Computed values

With PET-OMat-S (machine-learned potential), we obtain for YMn2PN [Cmcm, orthorhombic] a polycrystalline shear modulus in the Voigt-Reuss-Hill approximation of 86.94 GPa, a VRH Young's modulus of 219.8 GPa, a Poisson's ratio (Voigt–Reuss–Hill average) of 0.264, a longitudinal sound velocity v_l (polycrystalline) of 6.537 km s⁻¹, a transverse acoustic velocity v_T in polycrystalline form of 3.701 km s⁻¹ and an elastic Debye temperature θ_D of 524.5 K. Calculations on InAlGa2P3As [Pm] with mBEEF yield a m_h* (harmonic average over directions) of 0.278 mₑ. With hybrid DFT (HSE06), we obtain for a neutral Se vacancy (site 3 of 4) in SnGeSe4 [Pc] (36-atom cell, from the pure elements) a formation energy of 1.3 eV. Calculations on a neutral Ni antisite on the Ge site (site 1 of 3) in palladium nickel germanide Pd2Ni12Ge7 [P-6, hexagonal] (pure-element reservoirs, 42-atom supercell) with r2SCAN+rVV10 yield a formation energy of 2.1 eV. With MACE-MPA-0 (machine-learned potential), we obtain for ZrSn3S5BrTe2 [Cm, monoclinic] (dopants far apart) a pair interaction energy (negative = attractive) of 0.002 eV. With DD-PBE0, we obtain for Si on the Zn site in wurtzite zinc(II) selenide (on 1 of 18 sublattice sites) a calculated largest eigenvalue gap in the neighborhood of the Fermi level of 1.508 eV and a calculated ε(lowest unoccupied) − ε(highest occupied) of 1.508 eV. In experiments on undoped ZnSe (wurtzite, P63mc), the band gap is 2.8 eV (300 K, direct). With DFT (r2SCAN), we obtain for the (110) surface plane of iron bismuth oxide FeBiO4 [I41md, tetragonal] (t_film = 9.7 Å) a net magnetic moment μ of 0.5 Bohr magnetons per atom. With DFT (r2SCAN), we obtain for a neutral Ti vacancy in Ti3IrRhIn3 intermetallic [P-6, hexagonal] (24 atoms per supercell) a mean radial shift ⟨Δr⟩ of the defect's first neighbours (negative if inward) of -0.030 angstrom and a greatest distance moved by any host atom of 0.123 angstrom. With r2SCAN+rVV10, we obtain for orthorhombic MnAl6 a mean density of states in a window of roughly ±0.4 eV centred on E_F of 0.308 states/eV per atom. With DFT (PBEsol), we obtain for a neutral H interstitial defect in magnesium cadmium zinc sulfide MgCdZnS3 [Cm, monoclinic] (pure-element reservoirs, 36-atom supercell) a formation energy of 2.0 eV. Calculations on a neutral Al vacancy in Mg2CoAl3 intermetallic [P63/mmc, hexagonal] (pure-element reservoirs, 36-atom supercell) with r2SCAN+rVV10 yield a formation energy of 1.3 eV. Calculations on the lithium scandium iodide LiScI4 [C2/m, monoclinic] with HSE06+D3 yield a calculated E_g (direct) of 2.642 eV. Calculations on a neutral Sb antisite on the Hf site in hafnium diantimonide (HfSb2) [P4/nmm, tetragonal] (supercell size: 24 atoms, chemical potential limit: Sb-rich) with DFT (PBEsol) yield a formation energy of 1.1 eV. With hybrid DFT (HSE06), we obtain for a neutral Ga interstitial in Sr2AgGa3Ge4 [P-4m2] (30-atom cell) a mean density of states in a window of roughly ±0.4 eV centred on E_F of 0.234 states/eV per atom. Calculations on MgCoO3 [R-3] with r2SCAN+rVV10 (remark: doubtful: it includes the strain energy of another functional's geometry) yield an E_form of -1.9 eV per atom. Calculations on the indium gallium copper oxide InGaCuO4 [Cm, monoclinic] with DFT (r2SCAN) yield a power reflection coefficient at 589 nm of 10.12 %, a n(589 nm) of 1.918, an extinction coefficient at 589 nm of 0.144, a n(193 nm) of 1.930 and an extinction coefficient at 193 nm of 0.511. With vdW-DF2, we obtain for Ti2TaNi intermetallic [P4/mmm, tetragonal] a mean density of states in a window of roughly ±0.4 eV centred on E_F of 1.037 states/eV per atom. Calculations on Be on the Si site in L12 trinickel silicide (on 1 of 8 sublattice sites) with DFT (r2SCAN) yield a unit-cell parameter a of 3.456 angstrom, an avg. dopant–NN distance (12 neighbors) of 2.433 angstrom and a ΔV/V (per-atom volumes) of -0.714 %. Calculations on a neutral Pt antisite on the Al site in RuPtNi2Al4 intermetallic [P4/mmm, tetragonal] (pure-element reservoirs, 32-atom supercell) with hybrid DFT (HSE06) (remark: doubtful: it includes the strain energy of another functional's geometry) yield a formation energy of 1.0 eV. Calculations on the (001) surface plane of niobium molybdenum silicide Nb2Mo3Si10 [Fmmm, orthorhombic] (t_film = 11.4 Å) with optB88-vdW (remark: doubtful: it includes the strain energy of another functional's geometry) yield a surface energy σ of 2.1 J/m^2. With BEEF-vdW, we obtain for a film, in (101) orientation, of barium cobalt nitride BaCo2N2 (roughly 8 angstroms thick, using the ordered phase's crystallographic axes, outermost cobalt atoms replaced by zinc) a mean density of states in a window of roughly ±0.2 eV centred on E_F of 0.388 states/eV per atom, a spin polarization near E_F of -7.08 % and a largest atomic spin magnetic moment of 0.365 μ_B. With hybrid DFT (HSE06), we obtain for a neutral As vacancy (site 3 of 5) in ordered Ga0.125Al0.875As [Amm2, orthorhombic] (pure-element reservoirs, 64-atom supercell) (remark: doubtful: it includes the strain energy of another functional's geometry) a formation energy of 4.8 eV. With LAK, we obtain for SnPbGe5Se5Te2 [Imm2] (remark: doubtful: it includes the strain energy of another functional's geometry) an excess enthalpy over a mechanical mixture of Imm2 Sn2Ge5Se5Te2 and Imm2 Pb2Ge5Se5Te2 of -2.425 meV per atom. With hybrid DFT (HSE06), we obtain for Ti2Ru intermetallic [I4/mmm, tetragonal] a mean density of states in a window of roughly ±0.2 eV centred on E_F of 0.757 states/eV per atom and an average electron speed at the Fermi level of 3.820 10⁵ m/s.